Calculated properties

formula, space group, theory, atomic volume [Å³/atom]
PtSn₂S₆, P3̄1m, rVV10, 22.5
BiMgCaCl, R3̄m, LDA, 26.6
IrRu₅, P6̄2m, PBEsol, 13.4
BaHgBiH, P4/nmm, HSE06, 26.1